First-principles data

PET-MAD-S 1.6 (machine-learned potential) run on tetragonal Pd5GaSe (space group P4/mmm, no. 123) (remark: without LO-TO splitting) finished: highest optical phonon frequency at Γ = 221 cm^-1
rVV10 run on monoclinic CdPb2I6 (space group C2/m, no. 12), at the lattice parameters of MgPb2I6 (remark: without LO-TO splitting) finished: highest optical phonon frequency at Γ = 116 cm^-1
r2SCAN+D4 run on PoAlGaS4 (space group I-4) (remark: without LO-TO splitting) finished: highest optical phonon frequency at Γ = 479 cm^-1
PET-OMat-S (machine-learned potential) run on V4CrMn (space group P4/mmm) (remark: without LO-TO splitting) finished: highest optical phonon frequency at Γ = 329 cm^-1
r²SCAN run on orthorhombic Ga3BP3As (space group Amm2, no. 38), at the lattice parameters of Ga3BP3Sb (remark: without LO-TO splitting) finished: highest optical phonon frequency at Γ = 567 cm^-1
GGA-PBEsol run on orthorhombic Na2Pt3Te4 (space group Fmmm, no. 69) (remark: without LO-TO splitting) finished: highest optical phonon frequency at Γ = 211 cm^-1
SevenNet-0 (machine-learned potential) run on B19 WIr (space group Pmma), -2.25% biaxial strain in the (010) plane, other dimensions held (remark: without LO-TO splitting) finished: highest optical phonon frequency at Γ = 180 cm^-1
GGA-PBEsol run on tetragonal MgPdZn2 (space group P4/mmm, no. 123) (remark: without LO-TO splitting) finished: highest optical phonon frequency at Γ = 293 cm^-1
SevenNet-l3i5 (machine-learned potential) run on rhombohedral ScIn3AlN5 (space group R3m, no. 160) (remark: without LO-TO splitting) finished: highest optical phonon frequency at Γ = 703 cm^-1
GGA-PBEsol run on Ca2ZnWO6 (space group I4/m) (remark: without LO-TO splitting) finished: highest optical phonon frequency at Γ = 843 cm^-1
GGA-PBEsol run on Zn2GeTe4 (space group I-42m), +1.5% uniaxial strain along [100] (remark: without LO-TO splitting) finished: highest optical phonon frequency at Γ = 221 cm^-1
PET-MAD-S 1.6 (machine-learned potential) run on orthorhombic B5N3Sb2 (space group Imm2, no. 44) (remark: without LO-TO splitting) finished: highest optical phonon frequency at Γ = 1138 cm^-1
PET-OMAD-S (machine-learned potential) run on cubic Mn3Ni (space group Pm-3m, no. 221) (remark: without LO-TO splitting) finished: highest optical phonon frequency at Γ = 266 cm^-1
GGA-PBEsol run on rhombohedral LuAuTe2 (space group R-3m, no. 166) (remark: without LO-TO splitting) finished: highest optical phonon frequency at Γ = 209 cm^-1
r²SCAN run on monoclinic MoSe3 (space group P2_1/c, no. 14) (remark: without LO-TO splitting) finished: highest optical phonon frequency at Γ = 280 cm^-1
HSE run on rhombohedral Mg2Cu3Sb (space group R-3m, no. 166) (remark: without LO-TO splitting) finished: highest optical phonon frequency at Γ = 261 cm^-1
HSE run on Mg4Zn2S4TeSe (space group Cm), +4.5% shear strain between [001] and [010] (remark: without LO-TO splitting) finished: highest optical phonon frequency at Γ = 350 cm^-1
PET-OMat-S+D3(BJ) (machine-learned potential) run on ScNbO4 (space group C2/m) (remark: without LO-TO splitting) finished: highest optical phonon frequency at Γ = 855 cm^-1
HSE run on tetragonal ZrSe (space group P4/nmm, no. 129) (remark: without LO-TO splitting) finished: highest optical phonon frequency at Γ = 219 cm^-1
GGA-PBEsol run on orthorhombic La2SSe2 (space group Immm, no. 71) (remark: without LO-TO splitting) finished: highest optical phonon frequency at Γ = 223 cm^-1
r²SCAN run on Ti3MnFe2 (space group P4/mmm), at 2 GPa (remark: without LO-TO splitting) finished: highest optical phonon frequency at Γ = 378 cm^-1
GGA-PBEsol run on orthorhombic Si3Se4 (space group Pbam, no. 55), uniaxial strain ∥ [010]: +1.6% (remark: doubtful: it relaxed to a cell whose proportions differ from the given one's by over 8%; without LO-TO splitting) finished: highest optical phonon frequency at Γ = 379 cm^-1
r²SCAN run on orthorhombic SrGa2O4 (space group Pnma, no. 62), at the lattice parameters of SrAl2O4 (remark: without LO-TO splitting) finished: highest optical phonon frequency at Γ = 699 cm^-1
r²SCAN run on orthorhombic SiSn (space group Amm2, no. 38) (remark: without LO-TO splitting) finished: highest optical phonon frequency at Γ = 390 cm^-1